Relaxed structures from a DFT study of interstitial O near the interface of amorphous ZrO2 on amorphous Al2O3

They can include metastable forms and reference structures, such as a clean host or a free molecule. Learned potentials proposed many of the starting structures, and made any amorphous part.

A periodic cell (Al104O317Zr80, charge -1, net moment 1 μB), relaxed in HSE06:
501
Lattice="11 11 0 -11 11 0 0 0 23.5601" pbc="T T T"
O 0.71 4.506 0.135
Al 3.274 7.139 0.092
Al 3.281 18.139 0.104
Zr 0.018 6.552 0.173
O 0.702 15.513 0.161
Zr 0.014 17.56 0.173
Zr 1.105 9.473 0.388
Zr -6.375 13.224 0.425
Zr 4.63 13.244 0.431
Zr 1.107 20.47 0.396
O -1.391 3.084 0.513
O -3.904 7.259 0.516
O 7.136 7.289 0.452
O -1.399 14.077 0.539
O 3.727 5.412 0.555
O -8.71 11.15 0.585
O 2.299 11.157 0.575
O 3.736 16.419 0.569
Zr -2.88 12.767 0.84
Zr 8.126 12.793 0.805
Zr 4.478 9.98 1.048
O -0.909 8.279 1.065
Zr -2.966 8.921 1.084
Zr 8.042 8.932 1.059
Zr -6.509 9.979 1.081
O -0.908 19.292 1.053
O 1.663 7.567 1.255
O 1.652 18.562 1.275
O 4.375 7.756 1.43
O -2.399 10.921 1.39
O 8.584 10.951 1.401
O -6.627 7.763 1.45
O -3.589 4.997 1.595
O -3.601 16.018 1.588
O 0.864 1.951 1.671
O 0.87 12.965 1.679
O -4.686 9.819 1.768
O 6.307 9.818 1.75
Zr -5.657 5.788 1.923
Zr 5.313 5.755 1.909
O -6.666 12.05 1.993
O 4.332 12.066 1.991
O -6.019 14.644 2.004
O 4.998 14.661 2.012
O -0.764 5.814 2.064
O -0.783 16.872 2.1
Zr 0.01 3.819 2.165
Zr 0.003 14.825 2.174
O 0.757 9.842 2.367
O 0.739 20.823 2.383
O -4.052 12.596 2.591
O 6.943 12.614 2.551
O -7.701 9.852 2.711
O 3.318 9.858 2.692
Zr -8.93 11.59 2.765
Zr 2.094 11.599 2.756
O 1.59 4.33 3.128
Zr -0.348 8.086 3.068
O -2.518 8.925 3.135
O 8.492 8.961 3.111
O 1.588 15.329 3.129
Zr -0.371 19.074 3.059
Zr 2.987 7.92 3.253
Zr 2.961 18.918 3.27
Zr -2.707 5.327 3.388
O 3.923 6.117 3.384
O 6.642 6.723 3.363
Zr 7.41 10.802 3.439
Zr -2.729 16.371 3.383
O 3.916 17.128 3.388
O -1.519 3.572 3.536
O -4.345 6.654 3.451
Zr -3.552 10.766 3.524
Zr -5.818 13.362 3.59
Zr 5.195 13.377 3.593
O -1.518 14.657 3.565
O 1.258 7.13 3.897
O 1.224 18.1 3.917
O -1.868 11.843 4.079
O -7.711 12.578 4.111
O 3.315 12.584 4.12
O 9.066 11.722 4.194
O 6.972 14.913 4.241
O -4.061 14.954 4.194
O -1.585 6.886 4.301
O -4.986 9.554 4.434
O -1.615 17.968 4.378
O 6.075 9.585 4.463
O -10.022 11.729 4.469
O 1.004 11.758 4.46
Zr 2.678 4.973 4.646
Zr 2.698 15.959 4.636
O -6.578 14.891 4.705
O 4.443 14.901 4.71
Zr -3.478 7.945 4.941
Zr 7.464 7.969 4.862
O -0.187 9.011 4.915
Zr -2.653 13.532 4.979
Zr 8.373 13.493 5.015
O -0.107 19.969 4.964
O 3.485 8.394 5.135
O 6.517 12.413 5.09
O -4.501 12.464 5.13
O -7.575 8.375 5.162
O -2.718 10.033 5.495
Zr 10.399 10.83 5.531
Zr -0.617 10.905 5.47
O 1.838 3.387 5.68
O 8.485 9.661 5.664
O 1.843 14.39 5.685
O -3.483 17.008 5.69
O -3.446 5.962 5.783
Zr -8.673 12.399 5.967
Zr 2.353 12.4 5.974
Zr -5.156 15.755 5.98
Zr 5.869 15.75 6.005
Zr -0.068 18.158 6.05
O 1.569 5.913 6.149
Zr -0.206 7.138 6.075
Zr -6.225 9.473 6.107
O -0.826 5.069 6.213
Zr 4.794 9.455 6.155
O 1.629 16.926 6.151
O -0.98 1.918 6.287
O 4.169 11.425 6.305
O -6.861 11.45 6.304
O -1.012 12.966 6.255
O -0.769 16.202 6.304
O 4.138 5.894 6.437
O 4.181 16.885 6.466
O -1.993 8.2 6.589
O 6.513 8.331 6.648
O -4.556 8.371 6.629
O -3.3 3.39 6.724
O -3.263 14.524 6.663
O -9.716 10.863 6.778
O 1.278 10.893 6.77
Zr 0.728 4.144 7.199
O 4.896 14.25 7.207
O -6.096 14.285 7.199
Zr 0.761 15.146 7.231
O 1.105 8.13 7.374
O 1.118 19.087 7.441
Zr -3.192 9.768 7.525
O -1.097 10.536 7.541
Zr -5.263 12.432 7.472
Zr 5.773 12.42 7.464
Zr -2.488 16.279 7.512
Zr -2.479 5.128 7.598
Zr 2.842 6.91 7.626
Zr 7.825 9.697 7.58
O 9.934 10.45 7.59
O -1.602 18.329 7.645
O 7.793 11.793 7.684
O -3.239 11.873 7.718
Zr 2.91 17.911 7.655
O 1.558 2.319 7.93
O -5.194 10.378 7.914
O 5.83 10.358 7.93
O 1.568 13.33 7.931
O -4.549 5.259 7.99
O -1.215 6.818 7.967
O -7.232 8.742 7.967
O 3.781 8.726 7.952
O -4.557 16.321 7.958
Zr -1.438 12.637 8.244
Zr -1.422 1.587 8.268
O -0.98 3.716 8.44
Zr 0.705 9.873 8.42
O -0.967 14.753 8.414
O 1.602 5.436 8.524
O 1.586 16.466 8.536
Zr 0.76 20.866 8.451
O -6.98 12.024 8.919
O 4.001 11.999 8.899
Zr 5.117 15.216 9.043
Zr -5.869 15.255 9.026
O 6.174 13.409 9.244
O -4.825 13.452 9.23
O -2.646 9.159 9.408
O 4.115 17.058 9.45
O 0.004 0.71 9.537
O 4.114 6.068 9.451
O 8.38 9.268 9.492
Zr -6.67 10.05 9.529
Zr 4.314 10.036 9.525
O -0.01 11.726 9.517
O -2.379 16.597 9.546
O -2.495 5.483 9.667
O 3.257 3.632 9.761
O -8.787 10.434 9.793
O 2.184 10.411 9.766
Zr -8.736 12.788 9.78
Zr 2.273 12.765 9.77
O 3.233 14.634 9.77
Zr -1.525 18.454 9.912
Zr -1.509 7.362 9.971
O 0.05 8.702 10.031
O 0.077 19.71 10.042
O -2.034 2.156 10.134
O -2.029 13.203 10.119
O -5.231 8.515 10.181
O 5.773 8.512 10.179
O 2.282 7.386 10.302
O 2.309 18.403 10.32
Zr 2.184 5.316 10.461
Zr 2.175 16.334 10.476
Zr -1.379 15.078 10.613
O 0.86 3.735 10.659
Zr -1.405 4.039 10.653
O -5.139 10.967 10.672
O 5.83 10.956 10.691
O 0.836 14.765 10.651
O -0.378 6.039 11.137
Zr -6.524 7.293 11.1
Zr 4.473 7.286 11.091
Zr -5.4 12.9 11.091
Zr 5.618 12.887 11.129
O 5.61 15.037 11.082
O -5.39 15.059 11.068
O -0.372 17.09 11.104
Zr -3.69 9.601 11.15
Zr 7.284 9.621 11.189
O 3.651 9.127 11.429
Zr -0.798 0.85 11.477
Zr 1.55 8.941 11.538
O -7.333 9.135 11.452
Zr -0.794 11.87 11.452
O -7.3 12.609 11.467
O 3.709 12.603 11.461
O -2.545 7.866 11.628
O -2.546 18.862 11.593
Zr 1.57 19.95 11.57
O 1.303 12.46 11.731
O 1.296 1.443 11.75
O -2.745 11.317 11.903
O 8.232 11.332 11.937
O -2.74 15.482 12.132
O -2.745 4.44 12.189
O 3.258 5.916 12.204
O -4.825 6.566 12.205
O 6.176 6.578 12.201
O 3.261 16.913 12.21
O -0.806 2.727 12.275
Al -4.463 4.837 12.284
O -0.031 10.123 12.282
O -0.81 13.746 12.252
Al -4.461 15.848 12.269
O -0.037 21.108 12.302
Al 0.896 3.182 12.375
Al 0.89 14.194 12.363
Al -0.216 6.273 12.903
Al -8.265 12.222 12.922
Al 2.734 12.227 12.916
O -4.527 13.092 12.909
O 6.471 13.096 12.947
Al -0.216 17.29 12.87
O 1.138 7.461 13.016
O 1.147 18.465 13.02
Al -3.454 7.364 13.124
O -4.056 9.114 13.138
Al -3.438 18.357 13.115
O 0.687 4.779 13.245
O 6.972 9.106 13.161
O 0.683 15.793 13.227
O -8.886 10.477 13.412
O 2.112 10.488 13.408
Al -2.885 12.332 13.487
Al 8.113 12.333 13.521
O 2.212 2.888 13.561
O 2.204 13.895 13.553
O -1.889 6.32 13.706
O -1.885 17.328 13.691
Al 2.753 6.591 13.806
O -6.76 11.653 13.84
O 4.24 11.655 13.84
O -1.174 11.755 13.837
Al 2.757 17.589 13.813
O 9.824 11.746 13.856
O -4.368 15.642 14.031
O -4.381 4.64 14.051
Al -2.595 4.554 14.14
O -7.443 8.193 14.142
O 3.555 8.195 14.138
Al 0.32 10.678 14.054
Al -2.583 15.563 14.121
Al 0.322 21.674 14.069
Al -7.419 10.021 14.435
Al 3.572 10.023 14.435
Al -5.369 12.535 14.393
Al 5.624 12.529 14.423
O -2.356 13.826 14.428
O -2.357 2.82 14.463
O 4.392 5.882 14.665
O -3.965 11.464 14.694
O 7.029 11.456 14.72
O 4.386 16.883 14.677
Al -4.147 9.692 14.815
Al 6.854 9.683 14.836
Al 1.51 15.074 14.849
Al 1.517 4.072 14.856
O -4.22 7.343 14.902
O 6.78 7.338 14.905
O 0.842 1.187 15.101
Al -0.786 2.116 15.097
O 0.837 12.192 15.095
Al -0.793 13.118 15.082
Al 4.909 7.549 15.188
Al -6.089 7.552 15.192
O 1.956 5.819 15.256
Al -5.582 15.635 15.294
Al 5.405 15.633 15.309
O 1.949 16.818 15.255
O -5.815 9.504 15.429
O 5.18 9.5 15.432
O -0.193 9.641 15.394
O -0.193 20.634 15.402
O -0.179 3.823 15.508
O -5.767 13.84 15.534
O -0.187 14.827 15.493
O 5.219 13.839 15.554
O -2.778 9.183 15.818
O 8.223 9.176 15.834
O -2.58 5.211 15.976
O -7.956 10.773 15.961
O 3.041 10.777 15.962
O -2.581 16.208 15.968
Al -2.799 7.313 16.083
Al -2.802 18.308 16.087
O 2.381 3.174 16.181
Al -8.819 12.319 16.234
Al 2.172 12.321 16.234
O 2.369 14.177 16.179
O -1.027 7.085 16.392
O -1.03 18.078 16.393
Al -1.689 10.42 16.538
Al 9.312 10.416 16.546
O -1.402 12.22 16.486
O 9.607 12.213 16.499
Al -0.777 5.181 16.618
Al -0.78 16.177 16.615
Al 0.047 8.462 16.688
Al 0.045 19.454 16.693
O -6.66 7.387 16.858
O 4.334 7.378 16.854
Al 2.229 6.235 16.997
Al 2.22 17.23 16.996
O -5.158 15.883 17.057
O 5.84 15.887 17.066
Al -6.654 10.305 17.171
Al 4.34 10.307 17.175
O 1.615 7.912 17.342
Al -5.516 13.431 17.306
Al 5.48 13.431 17.323
O 1.614 18.907 17.346
O -5.741 11.762 17.39
O 5.258 11.761 17.396
Al -3.373 4.656 17.51
O 0.691 5.496 17.55
O -3.771 13.847 17.529
O 7.227 13.849 17.537
Al -3.371 15.651 17.505
O 0.686 16.491 17.55
O -3.643 7.161 17.676
Al -2.517 12.649 17.749
Al 8.481 12.649 17.749
O -3.647 18.156 17.677
O -0.654 9.711 17.814
O -2.989 10.967 17.816
O 8.008 10.967 17.819
O -0.656 20.702 17.817
O -8.55 12.528 17.943
O 2.446 12.532 17.943
Al 2.515 3.37 17.973
Al -5.378 7.64 18.006
Al 5.615 7.635 18.004
Al 2.509 14.372 17.971
O -1.444 4.364 18.112
O 3.17 5.172 18.067
O -1.446 15.355 18.109
O 3.168 16.174 18.065
O -5.448 9.368 18.2
O 5.547 9.363 18.2
O -8.022 10.058 18.4
O 2.971 10.064 18.401
Al 4.879 4.981 18.626
O -6.617 14.164 18.576
O 4.376 14.168 18.584
Al 4.874 15.988 18.631
Al 2.122 8.65 18.881
Al -4.091 10.216 18.92
Al 6.906 10.211 18.922
Al 2.128 19.646 18.883
O 1.14 3.538 19.144
O 1.139 14.54 19.148
Al 0.12 5.044 19.232
O -3.409 5.11 19.25
Al 0.116 16.041 19.234
O -3.409 16.104 19.245
O -1.899 2.05 19.317
O -1.905 13.043 19.323
O -5.704 6.59 19.357
O 5.295 6.582 19.355
Al -0.329 10.373 19.433
Al -0.321 21.371 19.427
Al -2.998 6.939 19.46
Al -8.336 11.492 19.451
Al 2.657 11.498 19.453
Al -3.002 17.934 19.458
O -1.267 6.819 19.669
O -3.33 8.824 19.71
O 7.664 8.818 19.715
O -1.269 17.813 19.665
Al -2.215 3.826 19.772
O 0.657 8.972 19.833
O -10.158 11.621 19.759
O 0.833 11.627 19.762
Al -2.217 14.821 19.775
O 0.659 19.967 19.832
O 1.115 6.226 20.177
O 3.026 7.918 20.177
O 1.113 17.22 20.182
O 3.022 18.915 20.186
O -4.325 11.41 20.281
O 6.674 11.411 20.277
Al 0.979 2.3 20.397
Al 0.97 13.306 20.405
O -5.686 15.428 20.445
O 5.304 15.438 20.446
O -8.268 12.995 20.464
O 2.723 12.997 20.471
Al -0.002 7.537 20.611
O -1.573 10.781 20.588
O 9.429 10.786 20.568
Al -7.046 14.212 20.587
Al 3.943 14.217 20.591
Al -0.004 18.533 20.605
O -0.775 4.217 20.743
Al -2.767 12.269 20.724
Al 8.232 12.274 20.71
O -0.777 15.21 20.748
O -7.281 10.624 20.768
O 3.724 10.628 20.763
Al 2.68 6.308 21.018
O -3.205 14.029 21.047
O 7.788 14.03 21.032
Al 2.675 17.307 21.031
Al -5.306 6.079 21.176
Al 5.693 6.068 21.173
O -3.753 6.946 21.175
O -3.752 17.935 21.172
O 2.963 4.523 21.352
Al -3.768 8.68 21.418
Al 7.23 8.67 21.425
Al -7.06 8.87 21.403
Al 3.945 8.873 21.392
Al 5.247 11.277 21.448
O 2.957 15.525 21.366
Al -5.753 11.266 21.451
O -5.963 13.218 21.609
O 5.034 13.225 21.6
O -5.356 9.354 21.682
O 5.645 9.357 21.691
Al 6.349 14.46 21.844
O -6.698 6.949 21.945
O 4.304 6.947 21.936
Al -4.646 14.448 21.861
O 0.434 2.406 22.104
O 0.432 13.413 22.116
O 0.04 8.05 22.31
Al -1.511 10.627 22.346
Al 9.503 10.636 22.32
O 0.037 19.04 22.305
O -2.566 12.017 22.496
O 8.447 12.024 22.48
Al -0.676 3.851 22.559
O -4.636 5.067 22.585
O -2.631 9.289 22.611
O 8.379 9.309 22.594
Al -0.686 14.844 22.574
O -4.644 16.061 22.592
O 1.936 6.349 22.668
O 1.935 17.35 22.683
O -1.61 5.498 22.946
O -1.607 16.486 22.956
Al 2.474 4.545 23.118
O -7.894 8.925 23.067
O 3.109 8.931 23.054
O 0.036 10.947 23.078
Al 2.475 15.553 23.138
O 0.04 21.94 23.072
O -5.938 11.329 23.229
O 5.07 11.348 23.226
O 2.756 2.775 23.443
Al 1.254 1.54 23.502
Al -3.281 5.712 23.521
Al 1.253 12.545 23.509
O -4.44 13.681 23.517
O 6.561 13.696 23.499
O 2.758 13.784 23.454
Al -3.282 16.716 23.511

A periodic cell (Al104O317Zr80, charge -2), relaxed in HSE06:
501
Lattice="11 11 0 -11 11 0 0 0 23.5601" pbc="T T T"
Al 3.285 7.126 0.111
Al 3.28 18.15 0.121
O 0.725 4.497 0.198
Zr 0.034 6.542 0.213
O 0.707 15.515 0.164
Zr 0.021 17.566 0.174
Zr 1.096 9.461 0.41
Zr -6.357 13.212 0.425
Zr 4.632 13.221 0.421
Zr 1.124 20.476 0.438
O -1.378 3.07 0.547
O -3.843 7.279 0.495
O 7.164 7.281 0.453
O -1.401 14.09 0.534
O 3.74 5.398 0.57
O 2.304 11.137 0.605
O -8.689 11.153 0.628
O 3.735 16.422 0.574
Zr -2.868 12.771 0.808
Zr 8.135 12.779 0.809
O -2.167 10.891 0.965
O -0.882 8.254 1.109
Zr -2.925 8.941 1.072
Zr 8.063 8.925 1.051
Zr -6.477 9.978 1.113
Zr 4.492 9.965 1.062
O -0.871 19.303 1.065
O 1.683 7.538 1.297
O 1.682 18.564 1.268
O 4.391 7.739 1.445
O 8.616 10.932 1.369
O -6.598 7.772 1.46
O -3.591 4.999 1.61
O -3.603 16.005 1.606
O 0.891 1.958 1.71
O 6.33 9.812 1.743
O 0.862 12.946 1.68
O -4.61 9.897 1.792
Zr -5.669 5.756 1.919
Zr 5.294 5.746 1.954
O -6.629 12.043 2.016
O 4.358 12.044 1.988
O -6.001 14.624 1.998
O 4.99 14.64 2.002
O -0.761 5.836 2.148
O -0.78 16.866 2.111
Zr 0.04 3.817 2.23
Zr 0.017 14.818 2.164
O 0.769 9.791 2.415
O 0.771 20.815 2.424
O 6.962 12.589 2.543
O -3.979 12.52 2.552
O 3.329 9.842 2.694
O -7.661 9.852 2.749
Zr -8.897 11.598 2.808
Zr 2.09 11.571 2.767
Zr -0.361 8.026 3.131
O 8.498 8.924 3.106
O -2.501 8.999 3.125
O 1.601 15.322 3.116
Zr -0.365 19.053 3.08
O 1.567 4.316 3.252
Zr 2.967 7.907 3.269
Zr 2.987 18.916 3.314
Zr -2.721 5.319 3.421
O 3.893 6.114 3.403
O -4.361 6.688 3.393
O 6.635 6.684 3.392
Zr -2.734 16.331 3.406
O 3.928 17.113 3.395
Zr 7.43 10.77 3.457
O -1.521 3.592 3.581
Zr -3.653 10.744 3.647
Zr 5.206 13.347 3.578
Zr -5.801 13.371 3.591
O -1.504 14.612 3.561
O 1.25 18.093 3.9
O 1.258 7.07 3.999
O -1.894 11.713 4.136
O 9.113 11.708 4.117
O 3.318 12.549 4.114
O -7.697 12.616 4.138
O -4.058 14.874 4.193
O 6.93 14.881 4.195
O -1.637 6.944 4.386
O 6.076 9.539 4.44
O -1.618 17.938 4.389
O -5.012 9.482 4.488
O 1.006 11.708 4.473
O -9.991 11.756 4.505
Zr 2.695 15.945 4.641
O -6.59 14.903 4.668
O 4.424 14.856 4.708
Zr 2.672 4.998 4.778
Zr -3.539 7.904 4.888
Zr 7.461 7.943 4.869
O -0.159 8.933 5.026
O -4.461 12.337 5.044
O 6.549 12.356 5.05
Zr 8.364 13.449 4.986
Zr -2.614 13.471 4.967
O -0.125 19.937 4.985
O 3.485 8.442 5.12
O -7.571 8.319 5.227
Zr -0.594 10.838 5.509
Zr 10.405 10.834 5.511
O 8.448 9.71 5.62
O -2.634 9.763 5.592
O -3.446 5.917 5.662
O 1.823 14.369 5.664
O -3.473 16.944 5.688
O 1.855 3.465 5.85
Zr -8.653 12.448 6.021
Zr 2.358 12.392 5.972
Zr -5.171 15.718 5.992
Zr 5.866 15.699 5.982
Zr 4.806 9.477 6.143
O 1.608 16.902 6.141
Zr -0.111 18.121 6.077
Zr -0.065 7.157 6.208
Zr -6.235 9.424 6.227
O -1.061 1.823 6.26
O -0.706 5.183 6.348
O -6.863 11.382 6.279
O 4.18 11.445 6.327
O -0.968 12.889 6.259
O -0.778 16.153 6.297
O 4.231 5.922 6.414
O 1.671 5.973 6.386
O 4.169 16.841 6.454
O 6.532 8.322 6.647
O -3.265 3.458 6.655
O -4.472 8.267 6.657
O -3.182 14.391 6.656
O -9.718 10.908 6.816
O 1.296 10.892 6.796
O -6.191 14.201 7.127
O 4.926 14.24 7.21
Zr 0.763 15.123 7.226
O 1.124 19.066 7.43
Zr 0.87 4.263 7.548
Zr -2.428 5.194 7.495
O 1.167 8.181 7.467
O -1.081 10.441 7.548
Zr -5.291 12.389 7.532
Zr 5.76 12.399 7.549
Zr -2.518 16.197 7.515
O -1.715 7.397 7.563
Zr -3.18 9.67 7.569
Zr 7.83 9.707 7.569
O 9.926 10.407 7.564
Zr 2.91 17.903 7.634
O -1.601 18.301 7.623
O -3.24 11.788 7.71
O 7.789 11.808 7.727
Zr 2.996 6.942 7.788
O -4.531 5.284 7.936
O 3.842 8.808 7.93
O -5.16 10.3 7.912
O 5.857 10.35 7.94
O 1.628 13.327 7.932
O -4.538 16.102 7.925
O 1.569 2.316 8.019
O -7.209 8.704 8.018
Zr -1.481 12.61 8.238
Zr -1.404 1.567 8.264
O -1.015 3.639 8.395
O -0.959 14.719 8.411
Zr 0.74 20.82 8.433
Zr 0.744 9.906 8.46
O 1.602 16.444 8.522
O 2.57 4.98 8.641
O 0.263 5.948 8.849
O -6.981 11.893 8.83
O 4.061 12.012 8.953
Zr -6.162 15.282 8.973
Zr 5.16 15.256 9.021
O -4.901 13.479 9.177
O 4.577 6.282 9.312
O 6.214 13.459 9.258
O 4.133 17.068 9.441
O -2.411 5.55 9.539
O -2.567 9.228 9.455
O 8.374 9.252 9.478
O -0.032 11.73 9.51
O -2.378 16.582 9.533
O -0.026 0.653 9.554
Zr 4.34 10.019 9.582
Zr -6.634 10.065 9.672
Zr -1.452 7.378 9.81
O -8.821 10.353 9.797
O 2.205 10.468 9.824
Zr -8.74 12.609 9.817
Zr 2.299 12.801 9.788
O 3.28 14.64 9.76
O 2.458 7.448 9.92
Zr -1.547 18.441 9.906
O 0.061 19.669 10.032
O -2.025 2.157 10.148
O 0.125 8.69 10.091
O -2.026 13.206 10.12
O -7.404 14.072 10.14
O -5.206 8.536 10.226
O 5.79 8.595 10.249
O 2.291 18.375 10.317
Zr 1.568 5.719 10.393
Zr 2.195 16.331 10.461
O 0.885 3.742 10.562
Zr -1.399 4.039 10.595
O -5.034 11.05 10.588
O 0.871 14.753 10.642
Zr -1.378 15.082 10.602
O 5.855 11.006 10.705
Zr 4.526 7.189 11.048
Zr -5.671 13.006 10.971
O -5.387 15.163 10.987
Zr -6.503 7.263 11.106
Zr -3.654 9.643 11.145
Zr 5.606 12.925 11.124
O 5.615 15.08 11.073
O -0.384 17.07 11.101
O -0.412 6.051 11.232
Zr 7.3 9.638 11.193
O 3.628 9.074 11.437
O -7.335 11.941 11.432
Zr -0.808 0.889 11.49
O -2.502 7.832 11.537
O -7.336 9.063 11.493
Zr -0.806 11.913 11.451
O 3.705 12.642 11.492
Zr 1.558 9.062 11.589
O -2.535 18.868 11.596
Zr 1.553 19.929 11.558
O 1.304 12.473 11.74
O 1.287 1.459 11.755
O -2.716 11.334 11.915
O 8.233 11.361 11.949
O 3.098 6.068 12.08
O -2.717 15.489 12.127
O -0.756 2.8 12.243
O -2.742 4.469 12.151
O -4.809 6.575 12.211
O 6.199 6.579 12.205
Al -4.438 15.839 12.221
O 3.273 16.905 12.213
Al 0.967 3.234 12.3
Al -4.456 4.849 12.287
O -0.02 10.169 12.303
O -0.799 13.778 12.252
O -0.05 21.114 12.281
Al 0.902 14.21 12.364
O -4.651 13.102 12.815
Al -8.3 12.131 12.92
Al 2.729 12.248 12.933
O 6.456 13.11 12.949
Al -0.223 17.286 12.863
Al -0.242 6.302 12.972
O 1.093 7.514 12.959
O 1.138 18.456 13.019
Al -3.404 7.376 13.065
O -3.975 9.117 13.128
Al -3.437 18.365 13.113
O 0.737 4.821 13.22
O 6.992 9.118 13.167
O 0.692 15.802 13.23
O -8.917 10.412 13.425
O 2.104 10.501 13.412
Al -2.947 12.365 13.437
O 2.269 2.897 13.494
Al 8.1 12.337 13.523
O 2.201 13.905 13.57
O -1.898 6.332 13.73
O -1.886 17.339 13.694
Al 2.735 6.612 13.76
O -1.2 11.784 13.836
O 9.832 11.768 13.835
Al 2.751 17.581 13.812
O 4.227 11.661 13.854
O -4.378 4.628 14.049
O -6.854 11.684 13.957
O -4.37 15.659 13.998
Al -2.595 4.556 14.136
Al 0.289 10.714 14.078
Al -2.592 15.579 14.105
Al 0.309 21.658 14.052
O -7.454 8.172 14.163
O 3.505 8.212 14.166
Al -5.418 12.567 14.338
O -2.347 2.825 14.44
Al 3.563 10.031 14.449
Al 5.615 12.534 14.419
O -2.4 13.838 14.401
Al -7.446 9.992 14.463
O 4.381 5.893 14.587
O -4.013 11.489 14.638
O 7.02 11.464 14.723
O 4.388 16.869 14.679
Al 1.549 4.07 14.818
Al -4.148 9.713 14.794
Al 6.847 9.686 14.838
O -4.215 7.343 14.887
O 6.764 7.348 14.905
Al 1.494 15.079 14.857
O 0.866 1.19 15.058
Al -0.765 2.127 15.069
O 0.818 12.207 15.101
Al -0.834 13.133 15.064
O 1.957 5.837 15.235
Al -6.078 7.543 15.184
Al 4.885 7.555 15.165
Al 5.409 15.626 15.311
Al -5.589 15.655 15.254
O 1.946 16.817 15.262
O -5.815 9.5 15.404
O 5.168 9.505 15.424
O -0.203 9.662 15.419
O -0.213 20.642 15.401
O -0.16 3.836 15.473
O -5.766 13.868 15.507
O -0.215 14.838 15.479
O 5.214 13.832 15.565
O -2.793 9.208 15.825
O 8.216 9.184 15.836
O -2.57 5.193 15.972
O -8.015 10.691 15.997
O 3.031 10.792 15.973
O -2.591 16.223 15.959
Al -2.809 7.332 16.069
Al -2.811 18.316 16.079
O 2.388 3.161 16.154
Al -8.805 12.295 16.214
Al 2.149 12.331 16.246
O 2.344 14.181 16.193
O -1.037 7.098 16.388
O -1.037 18.089 16.397
Al 9.314 10.423 16.539
O -1.426 12.232 16.473
O 9.62 12.224 16.479
Al -0.771 5.179 16.61
Al -1.699 10.433 16.559
Al -0.792 16.187 16.613
Al 0.029 8.479 16.72
Al 0.043 19.463 16.696
O 4.31 7.36 16.83
O -6.653 7.386 16.852
Al 2.232 6.253 16.981
O -5.173 15.909 17.027
Al 2.214 17.231 17
O 5.841 15.882 17.068
Al -6.67 10.293 17.174
Al 4.32 10.316 17.192
O -5.778 11.767 17.342
Al -5.53 13.432 17.271
Al 5.483 13.427 17.334
O 1.6 7.923 17.36
O 5.259 11.756 17.436
O 1.61 18.909 17.356
Al -3.369 4.655 17.505
O 0.691 5.509 17.541
O 7.232 13.847 17.53
O -3.787 13.859 17.519
Al -3.396 15.664 17.485
O 0.678 16.49 17.549
O -3.641 7.151 17.667
Al -2.53 12.666 17.739
Al 8.498 12.658 17.737
O -3.661 18.17 17.664
O -3.007 10.986 17.816
O 8.008 10.981 17.802
O -0.653 20.717 17.817
O -0.674 9.727 17.851
O -8.563 12.521 17.929
Al 2.511 3.364 17.952
O 3.159 5.167 18.044
Al -5.375 7.637 18.002
Al 5.596 7.625 17.982
O 2.442 12.534 17.953
Al 2.501 14.376 17.983
O -1.431 4.358 18.111
O -1.454 15.359 18.099
O 3.163 16.175 18.069
O -5.447 9.367 18.189
O 5.534 9.354 18.185
O -8.016 10.056 18.431
O 2.956 10.06 18.414
O -6.62 14.164 18.55
Al 4.865 4.979 18.607
O 4.375 14.171 18.59
Al 4.872 15.989 18.633
Al 2.097 8.653 18.906
Al -4.091 10.209 18.917
Al 6.893 10.222 18.895
Al 2.124 19.647 18.895
O 1.143 3.543 19.136
O -3.4 5.103 19.244
Al 0.125 5.05 19.228
O 1.13 14.542 19.157
Al 0.105 16.045 19.235
O -3.42 16.124 19.219
O -1.892 2.044 19.313
O 5.271 6.582 19.336
O -1.881 13.043 19.298
O -5.708 6.589 19.354
Al -3.003 17.949 19.436
Al -0.32 21.379 19.431
Al -2.991 6.93 19.451
Al -0.365 10.375 19.506
Al -8.343 11.5 19.455
Al 2.644 11.496 19.465
O -1.269 17.815 19.648
O -1.26 6.797 19.681
O -3.315 8.818 19.687
O 7.673 8.841 19.69
Al -2.232 14.828 19.748
Al -2.205 3.82 19.775
O -10.163 11.634 19.77
O 0.826 11.622 19.773
O 0.652 19.97 19.836
O 0.633 8.965 19.864
O 1.115 6.219 20.194
O 3.01 7.92 20.196
O 1.111 17.218 20.185
O 3.016 18.918 20.201
O -4.338 11.407 20.258
O 6.673 11.407 20.271
Al 0.973 2.319 20.407
Al 0.961 13.301 20.409
O -5.71 15.435 20.432
O -8.271 13.005 20.453
O 2.718 13 20.474
O 5.306 15.44 20.455
Al -0.008 7.524 20.643
O 9.436 10.788 20.577
Al -7.052 14.216 20.592
Al 3.943 14.216 20.597
Al -0.01 18.531 20.603
O -1.579 10.801 20.681
Al -2.762 12.264 20.684
Al 8.235 12.268 20.705
O -0.802 15.216 20.743
O -0.763 4.19 20.759
O -7.29 10.634 20.79
O 3.715 10.625 20.772
Al 2.679 6.302 21.039
O -3.264 14.029 20.952
O 7.78 14.024 21.02
Al 2.674 17.309 21.039
O -3.761 17.956 21.136
Al -5.304 6.081 21.18
Al 5.697 6.073 21.155
O -3.753 6.942 21.153
O 2.953 4.513 21.372
Al -3.755 8.677 21.397
Al 7.238 8.687 21.4
Al -7.058 8.876 21.413
Al 3.94 8.868 21.405
Al -5.746 11.26 21.448
Al 5.246 11.267 21.443
O 2.959 15.526 21.372
O -5.973 13.219 21.62
O 5.035 13.221 21.603
O -5.348 9.352 21.655
O 5.645 9.353 21.676
Al -4.647 14.448 21.846
O 4.306 6.938 21.939
Al 6.353 14.459 21.85
O -6.693 6.95 21.952
O 0.458 2.411 22.131
O 0.435 13.429 22.119
O 0.059 8.013 22.349
Al 9.516 10.641 22.334
O 0.025 19.027 22.302
O -2.62 12.129 22.44
Al -1.59 10.71 22.54
O 8.46 12.033 22.475
Al -0.663 3.838 22.594
O -4.621 5.071 22.593
O -2.628 9.263 22.58
O 8.386 9.309 22.582
Al -0.681 14.853 22.569
O -4.615 16.066 22.561
O 1.943 6.331 22.694
O 1.939 17.351 22.688
O -1.589 5.478 22.98
O 0.099 10.952 23.037
O -1.602 16.488 22.965
Al 2.481 4.535 23.142
O -7.874 8.937 23.086
O 3.11 8.914 23.073
O -10.939 10.94 23.087
Al 2.477 15.547 23.142
O -5.918 11.313 23.238
O 5.066 11.328 23.22
Al 1.268 1.539 23.535
Al -3.265 5.711 23.538
Al 1.244 12.513 23.503
O -4.436 13.707 23.513
O 6.564 13.688 23.499
O -8.229 13.766 23.466
O 2.76 13.773 23.457
Al -3.278 16.699 23.53
